First-principles data

Na2BaO (P4/nmm) by phonons alone in r2SCAN, at 300 K => mean free path of electrons at 300 K in r2SCAN 27.3 nm
Hf₃Ti₂SnB₈ (P-6m2, hexagonal) by phonons alone in r2SCAN, at 300 K => mean free path of electrons at 300 K in r2SCAN 26.7 nm
Hf₃O (P-31m, trigonal) by phonons alone in r2SCAN, at 300 K => mean free path of electrons at 300 K in r2SCAN 3.9 nm
InTaS₂ (P-6m2, hexagonal) by phonons alone in r2SCAN, at 300 K => mean free path of electrons at 300 K in r2SCAN 6.1 nm
HfNb7Mo4 (P-3m1) by phonons alone in r2SCAN, at 300 K => mean free path of electrons at 300 K in r2SCAN 3.8 nm
Sc₃TaN₄ (Pm-3m, cubic) by phonons alone in r2SCAN, at 300 K => mean free path of electrons at 300 K in r2SCAN 6.9 nm
Nb₄C₃O₂ (R-3m, rhombohedral) by phonons alone in r2SCAN, at 300 K => mean free path of electrons at 300 K in r2SCAN 1.4 nm
MgCu₆Zn₅ (P-3m1, trigonal) by phonons alone in r2SCAN, at 300 K => mean free path of electrons at 300 K in r2SCAN 16.2 nm
SrGaSn (P3m1) by phonons alone in r2SCAN, at 300 K => mean free path of electrons at 300 K in r2SCAN 3.4 nm
Li₂PdAs (F-43m, cubic) by phonons alone in r2SCAN, at 300 K => mean free path of electrons at 300 K in r2SCAN 4.3 nm
MgRhB (Pnma) by phonons alone in r2SCAN, at 300 K => mean free path of electrons at 300 K in r2SCAN 6.4 nm
Ca2InN (Cmcm) by phonons alone in r2SCAN, at 300 K => mean free path of electrons at 300 K in r2SCAN 3.8 nm
Ni₇Be₄Zn₂Si (P4/mmm, tetragonal) by phonons alone in r2SCAN, at 300 K => mean free path of electrons at 300 K in r2SCAN 17.8 nm
V6ON5 (P-62m) by phonons alone in r2SCAN, at 300 K => mean free path of electrons at 300 K in r2SCAN 22.6 nm
LaCu₉Zn₄ (I4/mcm, tetragonal) by phonons alone in r2SCAN, at 300 K => mean free path of electrons at 300 K in r2SCAN 5.6 nm
Hf₂AlC MAX phase (P6₃/mmc, hexagonal) by phonons alone in r2SCAN, at 300 K => mean free path of electrons at 300 K in r2SCAN 11.5 nm